formula, space group, case, functional, remark, result
an extra Ag atom in porous organosilicate glass (SiCOH) with two methyl groups to three Si, -, "charge -1, mean over cells' lowest sites", r2SCAN, the glass is a bond-switching model, atoms-in-molecules (AIM) charge on Ag 0.05 e; total spin magnetic moment 0.0 μ_B
orthorhombic molybdenum carbide (Mo₂C), Pbcn, "ζ-Fe₂N structure type, a < c < b setting, uniaxial tensile stress along [100] with all other stress components relaxed to zero", r2SCAN, not checked against measurements, engineering strain corresponding to the ideal tensile strength 13.8 %
cubic RuAl intermetallic, Pm3̄m, "vacancy-mediated migration of Nb, replacing aluminum, with an aluminum-site vacancy as its partner", PBEsol on r²SCAN geometries, not checked against measurements; activation energies built on it missed their lab check, "3D migration barrier 3.69 eV; peak energy of the highest impurity–vacancy exchange step, measured from the most strongly bound impurity–vacancy pair 3.69 eV"
amorphous In-Ga-Zn oxide (In:Ga:Zn = 2:1:3), -, "O atom (bonded to 2 In and 2 Zn; 3.29 Å from the defect) at an O vacancy (charge 0; the missing O was bonded to 2 In and 2 Zn; nearest metals In at 1.6 Å, Zn at 1.8 Å, In at 2.3 Å, Zn at 2.5 Å and Zn at 3.4 Å)", HSE06 on r²SCAN geometries, such values missed their lab check; a learned potential made the glass, ¹⁷O quadrupole coupling constant (C_Q) 2.91 MHz
vapor-phase exchange reaction [Sb(N(CH₃)₂)3] + Si₂H₆ → [SbH(N(CH₃)₂)2] + CH₃N(CH₃)SiH₂SiH₃, -, -, r²SCAN-D4//ωB97X-D3(BJ), not checked against measurements, enthalpy barrier at 298 K with respect to the free reactants on the singlet potential energy surface 44.4 kJ/mol
elementary step *TiI₄ → *TiI₃ + *I on Si-terminated C54-TiSi₂(111) in the presence of 3.7 preadsorbed N(CH₃)₂ per nm², -, supercell area of 1.36 nm², r²SCAN+rVV10//rev-vdW-DF2, "the same calculation in rev-vdW-DF2 missed its lab check on clean surfaces' barriers; the surface itself rearranges; the layer rearranges into a higher form than its reference, and a lower one may exist", "forward barrier Ea,fwd, referenced to the adsorbed reactant 1.52 eV; transition-state energy relative to the gas-phase reactant 0.60 eV"
cyclic fragment cyclo[CH(SiCl₃)CHCHCHCH] adsorbed at the Mo/Si-terminated (110) facet of tetragonal MoSi₂, -, -, rev-vdW-DF2, "this method missed its lab check; some starts fell apart, so it may be short-lived", "chemisorption or physisorption energy (negative if bound) -1.82 eV; formation energy relative to HCl(g), SiH₄(g), CH₄(g) and H₂(g) 1.62 eV"
MoF₆* + Si* → MoF₅* + SiF* over Mo(321) at an Si precoverage of 5.4 per nm², -, supercell area of 1.11 nm², RPBE//rev-vdW-DF2, "the barrier may be too low, as DFT didn't follow the whole path; DFT didn't follow the whole path", Ea relative to separately adsorbed reactants 0.58 eV
prereaction complex for gas-phase formation of Nb(OOH)Br₄ and HBr from NbBr₅ and H₂O₂ by protonolysis, -, singlet state, PW6B95-D3(BJ)//ωB97X-D3(BJ), not checked against measurements, relative enthalpy at 298 K (vs. separated reactants) -58.4 kJ/mol
pristine W(110), -, "F atom (bonded to C; one of 3 alike) of intact adsorbed hexafluorobutadiene, surface coverage 0.88 nm⁻²", RPBE ΔSCF on r²SCAN+rVV10 geometries, "not checked against measurements; at best metastable, as a reacted form is lower", "ΔEB(F 1s) + Φ(adsorbate-free surface), relative to the average over 3 F bonded to C in gaseous C₄F₆ -3.65 eV"
wurtzite ZnO, -, "substitutional Re on the Zn site (ReZn), lowest-energy configuration for each charge state", DD-r²SCAN, not checked against measurements, "relaxation volume ΔV_rel of the +3 charge state, Fermi energy at the valence band edge 17.2 Å3; defect relaxation volume in charge state +3 at EF = E_CBM 24.6 Å3; biaxial strain coefficient of the formation energy ((001) plane, tensile strain positive) in charge state +3, Fermi energy at the valence-band maximum -270 meV/%; linear coefficient of E_f(ε) for uniaxial stress in the [100] direction, ε > 0 in tension, charge state +3, εF at the VBM -74 meV/%"
a-InGaZnO (In:Ga:Zn = 10:1:1), -, "In atom (bonded to 5 O; 3.28 Å from the defect) at interstitial H (charge -1; as H on metal; nearest metals In at 1.8 Å, Zn at 2.7 Å, In at 2.9 Å, In at 3.3 Å and Ga at 3.3 Å)", r2SCAN, "such values missed their lab check, which had only other elements; a learned potential made the glass; the structure isn't a minimum in HSE06; usually not the lowest form at this charge", quadrupole coupling constant C_Q of ¹¹⁵In 175 MHz; asymmetry parameter η of the electric field gradient tensor 0.34
4H-SiC, -, "Mg-Mg pair (MgSi–MgSi), lowest-energy configuration for each charge state", HSE06, the spin is unsure; not checked against measurements, "minimum principal component of the elastic dipole tensor for q = 0 (positive = expansive) 17.3 eV; intermediate eigenvalue of the elastic dipole tensor in charge state 0 (positive for lattice expansion) 22.4 eV; P1 in the 0 charge state (elastic dipole principal values ordered P1 ≥ P2 ≥ P3, positive for dilatation of the crystal) 25.9 eV"
non-crystalline HfO₂ carrying 6.7 OH per nm² of surface, -, "Cl atom (in Cl5W; bonded to W; Cl-W 2.34 Å) of reacted WCl6 (split into Cl5W (on Hf and O) and Cl (on Hf)), surface coverage 0.84 nm⁻²", r²SCAN ΔSCF on r²SCAN+rVV10 geometries, "its lab check passed, but had no case like this; one small patch, and a learned potential made the glass; other products may be lower; less sure, as electrons probably drifted into a level that the hole pulls down", "EB(Cl 2p3/2) (adsorbate-free surface E_vac = 0, calibrated to one experimental line) 203.33 eV"
monoclinic indium gallium zinc oxide (InGaZnO₄), P2/m, "Zn-Hf pair (ZnGa–HfIn), Ga and Zn ordered in rows, charge +1, spin 1/2, on the In site with 6 O at a mean 2.19 Å, about Cs symmetry, nucleus: Zn with 5 O at 1.96 to 2.20 Å, 2.05 Å from the atom with the most spin, mean of 2 alike", DD-PBE0 on HSE06 geometries, -, quadrupole coupling constant of ⁶⁷Zn 17.4 MHz; spin-up minus spin-down electron count in the atom's Voronoi cell -0.002 electrons
gas-phase reaction SiH₃N(CH₃)₂ + CH₃CH(CH₃)OH → SiH₃OCH(CH₃)₂ + HN(CH₃)₂, -, -, transition-state theory with Eckart tunneling on CCSD(T)//ωB97X-D3(BJ), the same calculation in ωB97M-V missed its lab check on rates, log10 of the high-pressure-limit rate constant (cm³ molecule⁻¹ s⁻¹) at 100 °C -23.4; log10 of the high-pressure-limit rate constant (cm³ molecule⁻¹ s⁻¹) at 200 °C -21.9; log10 of the high-pressure-limit rate constant (cm³ molecule⁻¹ s⁻¹) at 300 °C -20.8; log10 of the high-pressure-limit rate constant (cm³ molecule⁻¹ s⁻¹) at 400 °C -20.1
As-vacancy defect near the interface of pseudomorphically strained Al₀.₂₅Ga₀.₇₅As on GaAs(001), -, "9.2 Å from interface 1 on the GaAs side, site with 4 Ga neighbors", HSE06, one site in one model; this method missed its lab check; includes rebonding, "mass-weighted atomic displacement on charge capture or emission, ΔQ (+1/-1) 14.1 amu^½ Å"
cassiterite (SnO₂), -, "substitutional Sc on the Sn site (ScSn), charge +1, S = 1, approximately C2v symmetry", r²SCAN on HSE06 geometries, -, net unpaired spin on all oxygen atoms combined 2.06 electrons; net unpaired spin on all scandium atoms combined -0.02 electrons; net unpaired spin on all tin atoms combined -0.04 electrons
"hydroxylated α-cristobalite SiO₂(101) (single silanols, 4.9 OH/nm²)", -, "those unreacted O-H bonds that were held in place (4 per cell) around the step Hf-O-H* + SiCl4 → Hf-O-SiCl3* + HCl (earlier: HfCl4 binds at O-H and loses Cl as HCl, then H2O replaces the grafted group's Cl with OH, releasing HCl (three times)), 1.6 nm² surface cell", finite-field PBEsol, not checked against measurements; another conformer than in r2SCAN+rVV10; each bond is taken as a local mode, "integrated molar absorption coefficient summed over their IR stretching bands (before the step, field normal to the surface) 32 km/mol"
"Cd-doped AlAs (F-43m, 6.25% of Al sites substituted, 1.4×10²¹ cm⁻³)", -, "periodic dopants in charge state q = 0, undoped lattice parameters from r2SCAN, w/o SOC", TASK on r²SCAN geometries, not checked against measurements, hole Fermi energy Ev − EF of the undoped host at equal hole density in the rigid-band approximation 0.232 eV; rigid-band density of states at the Fermi level of the undoped host at the same hole concentration 8.8e+21 per eV per cm³
CuAu-type In₀.₅Ga₀.₅As, -, "vacancy-Si pair (VAs–SiGa), In and Ga in alternate (001) planes (the real alloy is mostly random), charge 0, atom: Si with 3 As at 2.44 to 2.47 Å, part of the defect", r2SCAN, the vacancy's electrons may be shared out unevenly, ground-state Bader charge of Si 0.61 e
N_i point defect near the interface of a-HfO₂ on a-In₃GaZn₂O₈, -, "0.6 Å into the amorphous In3GaZn2O8 from interface 2, bonded to 2 O at charge +3, bonded to 2 Hf + 1 In + 1 O at charge -1", HISS, one site in one model; includes a wider rearrangement of the stack; not converged with the cell's size; the same calculation in HSE06 missed its lab check, "effective electron correlation energy, U_eff, of the defect in charge state +2 0.74 eV; effective electron correlation energy, U_eff, of the defect in charge state +1 0.28 eV; effective electron correlation energy, U_eff, of the defect in charge state 0 0.50 eV"
baddeleyite (ZrO₂), -, "Y-Al pair (YZr–AlZr), charge -1, spin 1/2, about C1 symmetry, nucleus: Zr with 7 O at 2.03 to 2.33 Å, 3.72 Å from the atom with the most spin", PBEsol on HSE06 geometries, this charge is never the stable one; the isotropic part lacks core polarization, axial hyperfine parameter b of ⁹¹Zr (defined by A∥ = a + 2b) -1.28 MHz
NiSi, Pnma, "Ga-O pair (Ga on Si's site and O off-centre on a vacant Ni site), MnP type structure, 96-site supercell, 2.95 Å apart, on lattice sites 2.26 Å apart, sharing no host neighbours, O beside 3 Si", RPBE on rescaled r²SCAN geometries, not checked against measurements; may include binding to the vacancy beside O, pair binding energy (positive when binding is favorable) 0.212 eV
held-flat layered hexagonal AlN with 6.25% O substituting on the anion sublattice and 2.08% charge-compensating vacancies on the cation sublattice, -, "clamped to the wurtzite phase's (0001) plane at +2% biaxial strain, Al47N45O3 cell", r2SCAN, the same calculation in HSE06 missed its lab check, computed electronic band gap (counting any defect levels) 4.21 eV
the reaction H2O* → OH* + H* on Ir(211) precovered with 1.6 (EtCp) per nm², -, 1.82 nm² cell, RPBE//rev-vdW-DF2, -, "forward barrier Ea,fwd, referenced to the adsorbed reactant 0.49 eV; reverse barrier referenced to the products adsorbed separately 1.17 eV"
amorphous Ga-Zn oxide (Ga:Zn = 5:1), -, "O atom (bonded to 3 Ga; 3.45 Å from the defect) at interstitial H (charge -1; as a hydroxyl; nearest metals Zn at 2.5 Å, Ga at 2.5 Å, Ga at 2.6 Å, Ga at 2.6 Å and Ga at 2.8 Å)", r2SCAN, "not checked against measurements; a learned potential made the glass; metals trap two of the electrons; without the cell's charged background, about 0.2 eV higher per unit of positive charge; with the core hole its sign may differ", "initial-state contribution to the O 1s binding energy shift from the average over O atoms in the defect-free film -0.23 eV; O 1s binding energy shift without final-state effects, relative to the same atom in the absence of the defect 0.05 eV"
interstitial N₂ in a-InGaZnO with In:Ga:Zn = 1:1:4, -, averaged over void-adjacent sites, r²SCAN + transition-state theory, a learned potential made the glass; not checked against measurements; a lower hop is often missed; one hop doesn't show how mobile it is, "common logarithm of the N₂ jump rate over the lowest barrier, per second, 100 °C, charge state 0 -12.0; common logarithm of the N₂ jump rate over the lowest barrier, per second, 250 °C, charge state 0 -5.0; common logarithm of the N₂ jump rate over the lowest barrier, per second, 400 °C, charge state 0 -1.1"
gaseous MoO2Cl2(SMe2), -, name: dichloro(dimethyl sulfide)dioxomolybdenum, binary-encounter-Bethe (BEB) theory on G0W0 levels//ωB97X-D3(BJ), not checked against measurements, maximum total electron-impact ionization cross section 24.1 Å²; electron energy at the peak of the ionisation cross section 75 eV
corundum (Al₂O₃), -, "Ge-Ga pair (GeAl–GaAl), charge -1, atom: Ge with 6 O at 2.07 to 2.30 Å, part of the defect", r2SCAN, -, ground-state Bader charge of Ge 1.36 e
orthorhombic rhodium silicide (RhSi), Pnma, "vacancy-mediated migration of vanadium, at a Rh lattice site with a paired Rh vacancy, cell axes ordered b < a < c", optB86b-vdW on r²SCAN geometries, not checked against measurements; an upper bound; activation energies built on it missed their lab check, "diffusion barrier along [010] 2.81 eV; upper bound on the migration barrier within the (001) plane 2.91 eV; upper bound on the migration barrier for three-dimensional diffusion 3.29 eV; peak energy of the highest impurity–vacancy exchange step, measured from the most strongly bound impurity–vacancy pair 2.06 eV"
wurtzite AlN, P6₃mc, "substitutional Au on the Al site (AuAl), charge -1, spin 1/2, about C3v symmetry, nucleus: N with 4 Al at 1.91 Å, 3.05 Å from the atom with the most spin", HSE06, -, ¹⁴N isotropic hyperfine coupling constant 10.0 MHz; dipolar hyperfine coupling T of ¹⁴N (A∥ = A_iso + 2T) 1.96 MHz; ¹⁴N nuclear quadrupole coupling constant 0.21 MHz; ηQ 0.00; spin-up minus spin-down electron count in the atom's Voronoi cell 0.040 electrons; PAW-sphere s spin population of the atom 0.004 electrons